Calculated properties

When LaScRu2O6 (space group R3) is calculated with DFT-PBEsol, the volume per atom is 12 Å3/atom.

When Ta2NbWSe8 (tantalum niobium tungsten selenide) (space group Pmm2) is calculated with DFT-PBEsol, the DOS near EF (about ±0.4 eV) is 0.588 states/eV per atom.

When CaMnO2 (calcium manganese oxide) (space group P4/mmm) (spins up-up-down-down) is calculated with optPBE-vdW, the magnetization M is 0.0 μB/atom.

We ran DFT-PBEsol on V2GaS4 (vanadium gallium sulfide) (space group Fd-3m) (remark: not the ground state) and found that its magnetization M is 0.7 μB/atom.

When the Pd-Au-In compound Pd2Au3In2 (space group C2/m) is calculated with hybrid DFT (HSE06), the incompressibility is 128 GPa.

When Li6PO5I (space group F-43m) is calculated with hybrid DFT (HSE06), the calculated Eg (direct) is 7.001 eV and the harmonic average of the effective mass of holes over crystal directions is 2.890 m0.

We ran MVS on Sc4Si2N (space group I4/mmm) (on the lattice of Sc4Ge2N) and found that its calculated band-gap energy is 0.0 eV.

We ran DFT-PBEsol on In3LiAs2S2 (space group P-4m2) and found that its conduction-band effective mass is 0.05 m0.

When Hg2ZnTe3 (space group P-3m1) is calculated with PBEsol+D3(BJ), the E_f is -0.1 eV atom⁻¹.

When Ti3Bi2Sb (space group Cmcm) is calculated with hybrid DFT (HSE06), the DOS near EF (about ±0.4 eV) is 0.505 states/eV per atom.

We ran EAM (force field) on the Fe-Co-Ni compound Fe5Co2Ni5 (space group C2/m) (+1.12% shear strain between [010] and [001]) and found that its strain energy per atom is 0.446 meV atom⁻¹ and its stress in shear is 1.131 GPa.

We ran DFT-PBEsol on the Ta-Nb compound Ta5Nb4 (space group Fmmm) (-2.25% uniaxial strain along [010], other dimensions held) and found that its DOS near EF (about ±0.2 eV) is 1.361 states/eV per atom, its strain energy per atom is 7.979 meV atom⁻¹ and its σ (uniaxial, tension positive) is -6.780 GPa.

When the Au-In-Sn-Bi compound Au3InSnBi (space group R3) is calculated with DFT-PBEsol, the E_f is -0.1 eV atom⁻¹.

When SeBr3 (space group Cm) (on the lattice of TeBr3) is calculated with GLLB-SC (remark: doubtful), the conduction-band effective mass is 2.54 m0.

When the Rh-Ag compound RhAg7 (space group Fm-3m) is calculated with DFT-PBEsol, the E_f is 0.1 eV atom⁻¹.

When the Ti-Co compound Ti3Co13 (space group P-6m2) is calculated with MACE-MPA-0 (machine-learned potential), the C44 is 62.37 GPa, the νH is 0.315, the longitudinal sound speed in the polycrystalline material is 5.770 km s⁻¹, the transverse elastic wave velocity in the polycrystal is 3.000 km s⁻¹ and the Debye temperature from elastic constants is 442.2 K.

We ran HSE06+D3 on ZrSe3 (zirconium selenide) (space group P21/m) (+0.8% uniaxial strain along [001]) and found that its d_max from Zr to its first coordination shell is 2.870 Å and its average transverse strain is -0.102 %.

We ran PBEsol+D3 on the Hg-Bi compound HgBi2 (space group P-3m1) and found that its volume per atom is 30 Å3/atom.

We ran hybrid DFT (HSE06) on Zr7HfN8O4 (space group Imm2) and found that its lattice constant a is 5.653 Å, its b-axis length is 11.30 Å, its unit-cell edge length c is 11.00 Å, its calculated density is 4.693 g cm⁻³ and its average nearest-neighbor distance is 2.030 Å.

We ran r²SCAN+SOC on PuPd2Si2 (plutonium palladium silicide) (space group I4/mmm) and found that its magnetization M is 0.0 μB/atom.

We ran r²SCAN+D3(BJ)-ATM on Cu2InGaO4 (copper indium gallium oxide) (space group P-6m2) and found that its static dielectric constant κ is 9.

When Pb2InPd2RuMg3 (space group Amm2) (on the lattice of Mg3RuPd2InGe2) is calculated with DFT-PBEsol, the Hill-averaged shear modulus GH is 45.85 GPa, the Hill-averaged Young's modulus is 126.0 GPa, the νH is 0.374, the longitudinal sound speed in the polycrystalline material is 4.731 km s⁻¹, the transverse elastic wave velocity in the polycrystal is 2.122 km s⁻¹ and the Debye temperature from elastic constants is 279.4 K.

When Sr2CaMgCl8 (strontium calcium magnesium chloride) (space group Cmmm) (+2% biaxial strain in the (100) plane) is calculated with TM, the volume per atom is 29 Å3/atom.

When HgF (mercury fluoride) (space group F-43m) is calculated with r²SCAN+D4 (remark: doubtful: it includes the strain energy of another functional's geometry), the E_f is -0.9 eV atom⁻¹. Measurements on Hg2F2 (tetragonal, I4/mmm) find a formation enthalpy of -492 kJ/mol (298 K).